{"compound": "InGaTiO5", "space_group": "Pnma", "method": "r2SCAN meta-GGA", "mean atomic volume [Å³ per atom]": 11.1}
{"compound": "AlCrO₂", "space_group": "R3̄m", "method": "HSE06 hybrid DFT", "calculated energy band gap [eV]": 0.26}